[LDA on r²SCAN+rVV10 geometries] substrate-free HfO2 film with a thickness of 6 cation layers, cut parallel to the (001) plane of the polar Pca21 crystal, polar axis c, 1×2 cell, with 2 × (OH⁻ added on the positive face and H⁺ added on the negative face), doped with 1 Al for Hf and 1 F for O per 52 Å² cell, dopants in the middle layers (remark: not checked against measurements): solution energy (taking up corundum and HF and giving off monoclinic HfO2 and H2O) = 0.015 eV per Al